DFT results

| Formula | Symmetry | Case | Method | Refractive index at 589 nm with excitons |
|---|---|---|---|---|
| Ba2SrCaO4 | No. 10 | [100], [010] shear strain component = +3.6% | HSE06+BSE | 2.095 |
| BaNbNO2 | P4mm | - | HSE06+BSE | 2.391 |